Calculated properties

formula & case & method & remark & Fermi energy relative to the Ge VBM at which charge states 0 and -1 are equally stable [eV] \\
\hline
Ge dangling bond (O_3≡Ge•) near the nitrided GeO$_2$/Ge(001) interface & distance from interface 1 into the amorphous GeO$_2$: 5.1 Å & TASK & one site in one model; the same calculation in HSE06 missed its lab check & 0.28 \\